Simulation summary

Task: estimate the DFT-PBEsol result for O at a vacancy of Pt near Pt on Si's site in PtSi [#62] (remark: not checked against measurements; the crystal distorts easily, so it may depend on the cell; may not be converged with the cell's size; may depend on the cell's size).
Answer: formation energy relative to that of off-center O on Si's site -0.85 eV